Simulation summary

compound; symmetry; system; theory; average DOS within approximately ±0.4 eV of the Fermi level [states/eV per atom]
Pt3TiTeSe7; Cm; -; rev-vdW-DF2; 0.262
LaY3As4; Cmmm; As_{i}^0 center, supercell of 48 atoms; PBEsol; 0.174